Simulation summary

r²SCAN+rVV10 run on clean (001) face of TiSi₂ in the C54 structure, C atom (bonded to O and Co, and to 2 Si and Ti of the surface; one of 4 alike) of intact adsorbed dicobalt hexacarbonyl tert-butylacetylene, adsorption density 0.64 nm⁻² (remark: the thin slab distorts; the surface is metastable, as it has a lower form; partly dissociated, with a bond stretched by over 18%) finished: bond length C-O = 1.32 Å, bond length C-Co = 1.91 Å, shortest bond length C-Si (to the surface) = 1.93 Å, longest bond length C-Si (to the surface) = 2.12 Å, bond length C-Ti (to the surface) = 2.18 Å, height above the adsorbate-free surface's top heavy atom = 1.4 Å
PBEsol at r²SCAN's lattice run on c-In₂O₃, fluorine substitutional on oxygen next to a carbon substitutional on oxygen, C1 geometry, q = +1 finished: bond length C-O (at the defect) = 1.498 Å, mean distance from F to 2 In neighbours (for the defect's F) = 2.208 Å
RPBE at r²SCAN's lattice run on monoclinic Ga₂O₃, zinc substitutional on gallium next to a carbon substitutional on oxygen, charge state 0, 3-fold coordinated O site and 4-fold coordinated Ga site, C1 symmetry finished: bond length C-O (at the defect) = 1.476 Å
r²SCAN+rVV10 run on hydroxylated wz-ZnO(0001) (5.6 μ-OH nm⁻²), C atom (bonded to O and 2 C) of intact adsorbed hexafluoroacetylacetone (enol), adsorption density 0.92 nm⁻² (remark: the slab has an unscreened polarization field; a bond of the surface opens) finished: bond length C-O = 1.32 Å, shortest bond length C-C = 1.35 Å, longest bond length C-C = 1.52 Å, height above the adsorbate-free surface's top heavy atom = 1.4 Å
r²SCAN+rVV10 run on clean Ir(111), C atom (bonded to O and Co; one of 2 alike) of intact adsorbed dicobalt hexacarbonyl tert-butylacetylene, adsorption density 0.63 nm⁻² (remark: partly dissociated, with a bond stretched by over 18%; at best metastable, as a reacted form is lower) finished: bond length C-O = 1.14 Å, bond length C-Co = 1.74 Å, height above the adsorbate-free surface's top heavy atom = 3.9 Å
r²SCAN+rVV10 run on Si(100)-2×1 surface saturated with H–Si–Si–NH₂ dimers, all oriented the same way within a row, C atom (in C5H2F6O2; bonded to O and 2 C, and to Si of the surface) of reacted hexafluoroacetylacetone (enol) (inserted into a surface Si-Si bond), adsorption density 0.85 nm⁻² (remark: other products may be lower) finished: bond length C-O = 1.42 Å, shortest bond length C-C = 1.51 Å, longest bond length C-C = 1.54 Å, bond length C-Si (to the surface) = 1.97 Å, height above the adsorbate-free surface's top heavy atom = 0.0 Å
PBEsol at r²SCAN's lattice run on polar orthorhombic HfO₂ (space group Pca2₁), yttrium substitutional on hafnium next to a carbon substitutional on oxygen, C1-symmetric defect at the 4-fold O site, q = 0 finished: bond length C-O (at the defect) = 1.445 Å
r²SCAN+rVV10 run on bare Cu₂O (111) substrate, C atom (bonded to O and 2 C) of intact adsorbed hexafluoroacetylacetone (enol), adsorption density 0.81 nm⁻² (remark: another termination may be more stable; the surface is metastable, as it has a lower form; includes a rearrangement of the slab; at best metastable, as a reacted form is lower) finished: bond length C-O = 1.24 Å, shortest bond length C-C = 1.44 Å, longest bond length C-C = 1.55 Å, height above the adsorbate-free surface's top heavy atom = 1.9 Å
HSE06 at r²SCAN's lattice run on alpha-Al₂O₃ (space group R3̄c), silicon substitutional on aluminum next to a carbon substitutional on oxygen, C1 geometry, q = +2 finished: bond length C-O (at the defect, 80-site cell, one k-point) = 1.527 Å, mean distance from Si to 3 O neighbours (for the defect's Si, 80-site cell, one k-point) = 1.779 Å